DFT results

ordered Cu5Sn0.5Ge0.5 [C2/m, #12], P = 1.5 GPa
functional: GGA-PBEsol
remark: without LO-TO splitting
maximum zone-center phonon frequency (no LO-TO splitting): 250 cm-1